Computed values

With r2SCAN+rVV10, we obtain for S-substitutional Pt in freestanding ML 2H-MoS₂ (remark: such values missed their lab check) a transition level above valence band (0/-1) of 1.94 eV, a transition level below conduction band (0/-1) of -0.17 eV and a transition level relative to the vacuum level (0/-1) of -4.22 eV.
Calculations on the O-site N dopant in low-density a-InGaZnO₄ (5.53 g/cc) (where the host O had one 1.88 Å bond to Ga and three bonds to Zn of 1.96, 2.03 and 2.12 Å) with r2SCAN (remark: a learned potential made the glass; not checked against measurements, and a related check on crystals missed; one site in one model; includes a lasting rearrangement of the glass) yield a transition level above valence band (+1/-1) of 0.69 eV.
Calculations on O vacancy (V_O) in an unsupported BiOCl monolayer with rev-vdW-DF2 (remark: such values missed their lab check) yield a transition level above valence band (+2/0) of 1.83 eV, a transition level below conduction band (+2/0) of 0.92 eV, a transition level relative to the vacuum level (+2/0) of -5.83 eV, a transition level above valence band (0/-2) of 3.08 eV, a transition level below conduction band (0/-2) of -0.32 eV and a transition level relative to the vacuum level (0/-2) of -4.58 eV.
Calculations on Si on O's site in HfZrO4 (space group Cmmm) (on the 4g site with 1 Hf + 2 Zr neighbours at a mean 2.10 Å) with HSE06 (remark: the host's gap may be too narrow) yield a transition level above valence band (+4/0) of 4.20 eV, a transition level below conduction band (+4/0) of 1.12 eV, a transition level above valence band (0/-2) of 4.33 eV and a transition level below conduction band (0/-2) of 0.99 eV.
With rev-vdW-DF2, we obtain for molybdenum ad-atom on a free-standing single sheet of hexagonal BN (remark: the electrons may not be bound; such values missed their lab check) a transition level above valence band (0/-1) of 4.45 eV and a transition level relative to the vacuum level (0/-1) of -1.53 eV.
Calculations on Fe replacing Al (FeAl) in cubic aluminum arsenide with DD-RSH-CAM (remark: less sure for a partly filled d or f shell; this method missed its lab check) yield a transition level above valence band (0/-1) of 0.88 eV and a transition level below conduction band (0/-1) of 1.35 eV.
With r2SCAN, we obtain for a defect pair of H at an interstitial site and a C self-interstitial (Hᵢ–Cᵢ) in 4H-silicon carbide (space group #186) (most stable geometry for each charge state) (remark: not checked against measurements) a transition level above valence band (0/-1) of 2.24 eV, a pressure coefficient of the transition level's height above the valence band (0/-1) of -5 meV/GPa and a pressure coefficient of the transition level's depth below the conduction band (0/-1) of 7 meV/GPa.
Calculations on S adatom on freestanding monolayer 1T-HfS₂ with dielectric-dependent range-separated hybrid r2SCAN (remark: one charge is never the lowest in HSE06 (negative U); such values missed their lab check) yield a transition level above valence band (+2/+1) of 0.64 eV, a transition level below conduction band (+2/+1) of 2.42 eV, a transition level relative to the vacuum level (+2/+1) of -6.86 eV, a transition level above valence band (+1/0) of 0.53 eV, a transition level below conduction band (+1/0) of 2.53 eV and a transition level relative to the vacuum level (+1/0) of -6.97 eV.